Computed values

Hf4BCS2 [P2/m]; r²SCAN; intensity reflection coefficient at 450 nm 36 %; intensity reflection coefficient at 550 nm 32 %; intensity reflection coefficient at 633 nm 36 %; intensity reflection coefficient at 650 nm 38 %
NiRuZnGa [No. 47]; r²SCAN; intensity reflection coefficient at 450 nm 52 %; intensity reflection coefficient at 550 nm 52 %; intensity reflection coefficient at 633 nm 53 %; intensity reflection coefficient at 650 nm 54 %
Rh4Sn5 [No. 69]; r²SCAN; intensity reflection coefficient at 450 nm 50 %; intensity reflection coefficient at 550 nm 56 %; intensity reflection coefficient at 633 nm 59 %; intensity reflection coefficient at 650 nm 59 %
Mg5Ag4Zn2 [No. 2]; r²SCAN; intensity reflection coefficient at 450 nm 79 %; intensity reflection coefficient at 550 nm 73 %; intensity reflection coefficient at 633 nm 67 %; intensity reflection coefficient at 650 nm 67 %
Ni2AuGa [No. 123]; r²SCAN; intensity reflection coefficient at 450 nm 53 %; intensity reflection coefficient at 550 nm 58 %; intensity reflection coefficient at 633 nm 63 %; intensity reflection coefficient at 650 nm 63 %
CaNi4B4 [No. 86]; r²SCAN; intensity reflection coefficient at 450 nm 47 %; intensity reflection coefficient at 550 nm 47 %; intensity reflection coefficient at 633 nm 50 %; intensity reflection coefficient at 650 nm 51 %
Hf3Mn2Al [No. 123]; r²SCAN; intensity reflection coefficient at 450 nm 55 %; intensity reflection coefficient at 550 nm 57 %; intensity reflection coefficient at 633 nm 53 %; intensity reflection coefficient at 650 nm 52 %
Fe2NiAu [No. 123]; r²SCAN; intensity reflection coefficient at 450 nm 58 %; intensity reflection coefficient at 550 nm 60 %; intensity reflection coefficient at 633 nm 62 %; intensity reflection coefficient at 650 nm 63 %
YMg12 [No. 139]; r²SCAN; intensity reflection coefficient at 450 nm 82 %; intensity reflection coefficient at 550 nm 80 %; intensity reflection coefficient at 633 nm 80 %; intensity reflection coefficient at 650 nm 80 %
Y6TeSe3S2 [No. 12]; r²SCAN; intensity reflection coefficient at 450 nm 24 %; intensity reflection coefficient at 550 nm 53 %; intensity reflection coefficient at 633 nm 65 %; intensity reflection coefficient at 650 nm 66 %
Hf4RhZn3 [No. 123]; r²SCAN; intensity reflection coefficient at 450 nm 52 %; intensity reflection coefficient at 550 nm 56 %; intensity reflection coefficient at 633 nm 57 %; intensity reflection coefficient at 650 nm 57 %
Mo3S4 [R-3]; r²SCAN; intensity reflection coefficient at 450 nm 41 %; intensity reflection coefficient at 550 nm 41 %; intensity reflection coefficient at 633 nm 41 %; intensity reflection coefficient at 650 nm 41 %
Pd4InSb12 [No. 204]; r2SCAN+rVV10; intensity reflection coefficient at 450 nm 60 %; intensity reflection coefficient at 550 nm 56 %; intensity reflection coefficient at 633 nm 58 %; intensity reflection coefficient at 650 nm 59 %
Hf4Ni15Sn [P4/mmm]; r²SCAN; intensity reflection coefficient at 450 nm 55 %; intensity reflection coefficient at 550 nm 63 %; intensity reflection coefficient at 633 nm 60 %; intensity reflection coefficient at 650 nm 62 %
PtInTe4 [No. 12]; r2SCAN+rVV10; intensity reflection coefficient at 450 nm 55 %; intensity reflection coefficient at 550 nm 59 %; intensity reflection coefficient at 633 nm 58 %; intensity reflection coefficient at 650 nm 58 %
Sn6SbAs2Te3 [C2/m]; r2SCAN+rVV10; intensity reflection coefficient at 450 nm 76 %; intensity reflection coefficient at 550 nm 71 %; intensity reflection coefficient at 633 nm 74 %; intensity reflection coefficient at 650 nm 75 %
Sc4Rh2CuAg [R-3m]; r²SCAN; intensity reflection coefficient at 450 nm 32 %; intensity reflection coefficient at 550 nm 42 %; intensity reflection coefficient at 633 nm 46 %; intensity reflection coefficient at 650 nm 46 %
Zr4InC2Sb [P-6m2]; r²SCAN; intensity reflection coefficient at 450 nm 43 %; intensity reflection coefficient at 550 nm 51 %; intensity reflection coefficient at 633 nm 54 %; intensity reflection coefficient at 650 nm 55 %
Ca2Mg3Pd4 [No. 64]; r²SCAN; intensity reflection coefficient at 450 nm 51 %; intensity reflection coefficient at 550 nm 61 %; intensity reflection coefficient at 633 nm 66 %; intensity reflection coefficient at 650 nm 67 %
Fe3NiAl4 [P4/mmm]; r²SCAN; intensity reflection coefficient at 450 nm 47 %; intensity reflection coefficient at 550 nm 51 %; intensity reflection coefficient at 633 nm 56 %; intensity reflection coefficient at 650 nm 56 %
Ni5AgGa4 [No. 123]; r²SCAN; intensity reflection coefficient at 450 nm 44 %; intensity reflection coefficient at 550 nm 47 %; intensity reflection coefficient at 633 nm 57 %; intensity reflection coefficient at 650 nm 58 %
Ca2YMgTe4 [No. 10]; r2SCAN+rVV10; intensity reflection coefficient at 450 nm 23 %; intensity reflection coefficient at 550 nm 18 %; intensity reflection coefficient at 633 nm 15 %; intensity reflection coefficient at 650 nm 15 %
Ca2Pd4Si3 [No. 64]; r²SCAN; intensity reflection coefficient at 450 nm 46 %; intensity reflection coefficient at 550 nm 58 %; intensity reflection coefficient at 633 nm 59 %; intensity reflection coefficient at 650 nm 59 %
MnFePd4Ga2 [No. 123]; r²SCAN; intensity reflection coefficient at 450 nm 41 %; intensity reflection coefficient at 550 nm 45 %; intensity reflection coefficient at 633 nm 53 %; intensity reflection coefficient at 650 nm 54 %
LaZn2Al2 [No. 139]; r²SCAN; intensity reflection coefficient at 450 nm 60 %; intensity reflection coefficient at 550 nm 58 %; intensity reflection coefficient at 633 nm 58 %; intensity reflection coefficient at 650 nm 58 %
LaAu6Ga4 [No. 187]; r²SCAN; intensity reflection coefficient at 450 nm 57 %; intensity reflection coefficient at 550 nm 58 %; intensity reflection coefficient at 633 nm 67 %; intensity reflection coefficient at 650 nm 67 %
Hf8RhPd3 [No. 123]; r²SCAN; intensity reflection coefficient at 450 nm 53 %; intensity reflection coefficient at 550 nm 56 %; intensity reflection coefficient at 633 nm 60 %; intensity reflection coefficient at 650 nm 59 %
La2MgRh4As3 [No. 115]; r²SCAN; intensity reflection coefficient at 450 nm 50 %; intensity reflection coefficient at 550 nm 46 %; intensity reflection coefficient at 633 nm 45 %; intensity reflection coefficient at 650 nm 45 %
Sc4CSeS2 [No. 10]; r²SCAN; intensity reflection coefficient at 450 nm 29 %; intensity reflection coefficient at 550 nm 27 %; intensity reflection coefficient at 633 nm 21 %; intensity reflection coefficient at 650 nm 21 %
CoPt2 [No. 71]; r²SCAN; intensity reflection coefficient at 450 nm 64 %; intensity reflection coefficient at 550 nm 67 %; intensity reflection coefficient at 633 nm 71 %; intensity reflection coefficient at 650 nm 72 %
Ir2PtZn6 [No. 191]; r²SCAN; intensity reflection coefficient at 450 nm 45 %; intensity reflection coefficient at 550 nm 53 %; intensity reflection coefficient at 633 nm 54 %; intensity reflection coefficient at 650 nm 55 %
MgHfPdAg [No. 216]; r²SCAN; intensity reflection coefficient at 450 nm 40 %; intensity reflection coefficient at 550 nm 43 %; intensity reflection coefficient at 633 nm 46 %; intensity reflection coefficient at 650 nm 49 %